the gas-phase dissociative ionization e⁻ + RuOI2 → RuOI + I⁺ + 2 e⁻
functional: CCSD(T)//ωB97X-D3(BJ)
remark: not checked against measurements; some of this molecule's thresholds have a large triples correction; includes a large, rough spin-orbit shift; a ground state's spin is unsure
thermochemical threshold E_th(0 K): 12.86 eV

lone Mo ad-atom directly on TaC(100), with no layer in between
functional: r2SCAN+rVV10
shortest distance to an C atom at the most stable adsorption site: 1.89 angstrom
adatom height at the lowest-energy site, relative to the outermost atom of the clean surface: 1.77 angstrom
QTAIM (Bader) charge at the minimum-energy site: 0.07 e
magnitude of the Hirshfeld atomic spin population N↑ − N↓ of the adatom at the minimum-energy site: 1.25 μB

aluminum nitride (AlN), vacancy on the N sublattice (VN), charge +3
functional: r²SCAN
remark: such values missed their lab check, which had only other elements
Al 2p binding-energy shift from the defect-free crystal in the initial-state approximation (average of 3 atoms 2.3 Å from the defect center): 2.11 eV
initial-state Al 2p core-level binding energy shift relative to the pristine crystal for an atom 2.6 Å from the defect center: 1.73 eV
initial-state Al 2p core-level binding energy shift relative to the pristine crystal for an atom 3.1 Å from the defect center: 1.48 eV

CH2CC on the Al-terminated (110) surface of Al3Ti
functional: optB88-vdW//rev-vdW-DF2
remark: the same calculation in rev-vdW-DF2 missed its lab check
formation energy relative to CH4(g) and H2(g): 3.87 eV

bare Cu(100), ordered monolayer of the carboxylic acid C5H10O2 (R-COOH → RCOO* + ½ H2, R = butyl), 4.51 molecules per nm², 2 per cell
functional: rev-vdW-DF2
remark: not checked against measurements
energy of reaction per attached molecule starting from the unfunctionalised substrate and the gas (negative if downhill): -1.18 eV
monolayer formation energy per unit area from the uncoated surface and the gas (negative if favourable): -5.3 eV/nm²
surface work function prior to functionalisation: 4.81 eV

Si(111), with one H on each top Si atom, after adsorbing 5.2 H per nm², removal of one surface atom as SiH3(g), 1.15 nm² cell
functional: rev-vdW-DF2//r2SCAN+rVV10
remark: not checked against measurements; a rebuilt layer, which a real surface needn't reach; an upper bound
energy of removal at the most favourable site found, using surface ligands where any are needed: 3.08 eV

neutral Ti atom interacting with a neutral Pb atom in vacuum, lowest electronic state found, positive if the Pb end is positive
functional: scalar-relativistic r2SCAN
μ(R = 1.3 Å): -6.26 D
μ(R = 1.4 Å): -3.46 D
μ(R = 1.5 Å): -2.85 D
μ(R = 1.6 Å): -2.56 D
μ(R = 1.8 Å): -1.79 D
μ(R = 2 Å): -2.87 D

phosphosilicate glass (PSG) with P:Si = 1:8 (Si32P4O74 model), reaction Si-O + HF → Si-F + H-O of one molecule with one Si-O bond, at one 1.6 Å bond picked as typical, with the attacked Si bonded to 4 O, and the leaving O to 2 Si at an angle of 156° to the bond
functional: r2SCAN+rVV10
remark: not checked against measurements; the glass is a bond-switching model
energy of the pre-reaction complex relative to the gas-phase molecule and the bare glass: -0.54 eV

a-Al2O3 on a-SiO2, Al atom (bonded to 1 H at 1.62 Å and 3 O at 1.73 to 1.82 Å; bonded to the added H; 4.6 Å into the amorphous Al2O3 from the interface) at interstitial H (charge -1; 5.4 Å into the amorphous Al2O3 from the interface) in a stack
functional: r2SCAN ΔSCF on HSE06 geometries
remark: atoms' shifts narrowly missed their lab check; one small model of the interface; includes a wider rearrangement of the stack; atoms move off their sites; the frozen core made Al's shifts 12% off in test molecules
core-level shift (CLS) of Al 2p from its mean binding energy inside the pristine (defect-free) amorphous Al2O3: -0.93 eV

bare wurtzite ZnO(10-10), N atom (in C9H24HfN3; bonded to 2 C and Hf) of the adsorbed product of the step Hf(NEtMe)4 → Hf(NEtMe)3* + NEtMe*, coverage 0.75 per nm²
functional: HSE06 ΔSCF on r2SCAN+rVV10 geometries
remark: not checked against measurements; the product may have lower forms
N 1s binding energy shift vs. N bound to 2 C and Hf in gaseous TEMAH: 0.02 eV

bare β-Ga2O3 (010) surface, F atom (in C5HF6O2; bonded to C; F-C 1.35 Å; one of 3 alike) of reacted hexafluoroacetylacetone (enol) (split into C5HF6O2 (on Ga and O) and H (on O)), coverage 0.73 per nm²
functional: PBEsol ΔSCF on r2SCAN+rVV10 geometries
remark: its lab check passed, but had no case like this; the surface is metastable, as it has a lower form; other products may be lower
F 1s binding energy (referenced to the vacuum level of the adsorbate-free surface, calibrated to one measured line): 693.26 eV

Co_2 adsorbed on the (2×2) O(hcp)/Ru(0001) surface at 0.25 ML O coverage, lowest flat-lying form
functional: r2SCAN+rVV10
remark: the slab's magnetism may be an artefact
d_min(Co-Co) in the cluster: 2.37 angstrom
d_min(O_surf): 1.94 angstrom
sum of the Bader charges of the cluster atoms: 0.84 e
net Hirshfeld spin moment of the cluster: 4.4 μB
adhesion energy from a single-point free-cluster reference at the supported geometry (positive if bound): 5.58 eV

corundum (aluminum oxide), P-for-O substitution (PO), charge -1, no free-carrier scattering, 1e20 defects/cm³, averaged over directions
functional: HSE06 (partly with r2SCAN force constants) + T-matrix and Boltzmann transport
remark: the same calculation in r2SCAN missed its lab check on dopants that give free carriers; the defect's scattering is probably a little low
phonon thermal conductivity at 200 K: 45.4 W m-1 K-1
phonon thermal conductivity at 400 K: 20.7 W m-1 K-1
phonon thermal conductivity at 600 K: 14.2 W m-1 K-1

rock salt GaN with Be on 2.08% of the cation sites and O on 2.08% of the anion sites, stress-free, one quasi-random Ga47BeN47O cell
functional: GGA-PBEsol
remark: the same calculation in r2SCAN+rVV10 missed its lab check
ΔE relative to wurtzite: 846.0 meV per formula unit

the aqueous cleavage of the Si-N bond of Si(NH2)3-N(SiH3)2 (a cluster model of silicon nitride) by F⁻, 3 further explicit waters, etchant at 1 mol/L, associative path
functional: LC-ωPBE-D3(BJ)/SMD//B3LYP-D4
remark: this method missed its lab check
reactant-complex free energy at 25 °C, referenced to the free reactants: 30.0 kJ/mol
first transition-state free energy referenced to the reactants at infinite separation (silicon–fluorine bond formation, 25 °C): 62.9 kJ/mol
free energy of the adduct intermediate relative to the isolated reactants at 25 °C: 56.9 kJ/mol
free energy of the second transition state (Si–N bond breaking) relative to the isolated reactants at 25 °C: 98.9 kJ/mol
G_rel of the product complex (25 °C, reference: infinitely separated reactants): 23.8 kJ/mol

alpha-quartz SiO2 in P3221, Sc on Si's site, charge 0, spin 1/2, about C1 symmetry, nucleus: O with 1 Si at 1.67 Å and 1 Sc at 2.11 Å, with the most spin
functional: HSE
remark: HSE06, which gave the structure, may spread the hole too far
oxygen-17 hyperfine interaction tensor eigenvalue closest to zero: 78.5 MHz
¹⁷O HFC principal value A_ii (second largest in magnitude): 79.6 MHz
largest-magnitude principal value of the ¹⁷O hyperfine tensor: -289 MHz
core-polarization contribution to the ¹⁷O isotropic hyperfine coupling constant: 103 MHz

gaseous LaCl3(OH2)⁻, doublet, anion of: aquatrichlorolanthanum
functional: ωB97X-D3(BJ)
shortest La–Cl bond length (central atom to ligand): 2.679 angstrom
longest La(center)–Cl(ligand) distance: 2.723 angstrom
d(La–O): 2.712 angstrom
min ∠Cl-La-Cl: 108 deg
widest Cl–La–Cl angle: 120 deg
smallest angle subtended at lanthanum by its chlorine and oxygen neighbours: 70 deg

SiMe2(NMe2)2 adsorbed on TiN(111), with a full layer of O in the places of the next N, coverage 1.08 per nm², intact
functional: vdW-DF2
remark: an idealized termination; a bond of the surface opens
shortest interfacial N-Ti bond, adsorbate N to substrate Ti: 2.34 angstrom

Y2O3(111) (bixbyite, clean surface), C atom (in C2H3O2; bonded to 3 H and C) of reacted acetic acid (split into C2H3O2 (on Y) and H (on O)), coverage 0.52 per nm²
functional: r2SCAN ΔSCF on r2SCAN+rVV10 geometries
remark: not checked against measurements; other products may be lower
C 1s CLS vs. the C site with 3 H and one C as bonded neighbors in gas-phase AcOH: -1.05 eV
initial-state C 1s binding energy shift with respect to C bound to 3 H and another C in gaseous AcOH: 0.03 eV
final-state contribution to the C 1s core-level shift relative to C bonded to 3 H and C in gas-phase AcOH: -1.08 eV

iridium (Ir) in Fm-3m, vacancy-mediated jump of one Pt solute atom into an adjacent vacant Ir site, 2.72 Å jump with fractional vector 0, 0.5, 0.5
functional: RPBE + a wind-force scattering model
remark: the same calculation in r2SCAN missed its lab check; the calculated sign isn't robust; its sign is often wrong in transition metals
electron-wind coefficient K = Z*_wind ρ for current along the jump (negative for a push along the electron flow): -1 micro-ohm cm

gaseous P(NMe2), name: (dimethylamido)phosphorus
functional: binary-encounter-Bethe (BEB) theory on Hartree-Fock orbitals with an ωB97M-V threshold
remark: not checked against measurements
σ_max (total electron-impact ionization): 11.8 Å²
incident electron energy at maximum ionization cross section: 67 eV

inward diffusion of N at the Rh(111) surface, the most weakly bound atom of an adsorbed layer of 5.3 N atoms/nm² (3 per cell), with the others left on the surface, from its most stable site up to 2.15 Å deep to that 2.15 to 4.3 Å deep
functional: rev-vdW-DF2
remark: not checked against measurements
energy barrier for the entire pathway, neglecting zero-point vibrational energy: 2.11 eV
ΔE_ZPE (transition state minus initial state): -0.02 eV
frequency factor at 300 °C: 8e+12 s⁻¹

carbon (C) in Fd-3m, substitutional Al dopant complexed with H at an interstitial site (Al_C–H_i), in its lowest form at each charge
functional: r²SCAN
remark: the pair may not be bound
relaxation volume in charge state -2 with the Fermi level at the valence band maximum: 16.0 Å^3
relaxation volume for q = -2, E_F at the CBM: 14.3 Å^3
(dE_f/dε_∥)_min over orientations, (001) biaxial strain, tension positive, q = -2, E_F = E_VBM: -868 meV/%
upper bound over defect orientations of the formation energy change per unit tensile biaxial strain in the (001) plane, charge -2, Fermi level at VBM: -675 meV/%
minimum ∂E_form/∂ε over orientations, uniaxial tension along [110] with lateral relaxation, charge state -2, Fermi level at E_v: -568 meV/%
maximum strain derivative of the defect formation energy over orientations, uniaxial tension along [110], charge state -2, Fermi level at the VBM: -278 meV/%

ion-pair process e⁻ + GeF4(NH3) → [GeF4]⁻ + [NH3]⁺ + e⁻ (gas phase)
functional: B2GP-PLYP-D3(BJ)//ωB97X-D3(BJ)
remark: not checked against measurements
thermochemical threshold E_th(0 K): 9.38 eV